At the r2SCAN on HSE06 geometries level, a substitutional vanadium impurity at the Si site in low quartz (silica) (charge 0, spin 1/2, about C2 symmetry, nucleus: O with 2 Si at 1.61 to 1.62 Å, 3.55 Å from the atom with the most spin, mean of 2 alike) (remark: in a test radical the isotropic part was over 25% off the all-electron value) shows an isotropic ¹⁷O hyperfine coupling a of -1.08 MHz and an axial ¹⁷O hyperfine coupling b (A∥ = a + 2b) of -0.27 MHz.

At the DD-PBE0 on HSE06 geometries level, a defect pair of H in an interstitial position and interstitial O in ferroelectric orthorhombic hafnium oxide (charge 0, spin 1/2, about C1 symmetry, nucleus: O with 1 O at 2.05 Å and 3 Hf at 2.09 to 2.22 Å, 2.05 Å from the atom with the most spin) (remark: this charge is never the stable one; the electron may be partly the host's own) shows an isotropic ¹⁷O hyperfine coupling a of -61.0 MHz, an axial ¹⁷O hyperfine coupling b (A∥ = a + 2b) of -68.8 MHz, a quadrupole coupling eQVzz/h of ¹⁷O of -5.52 MHz and a net spin on the atom (in its Voronoi cell) of 0.417 electrons.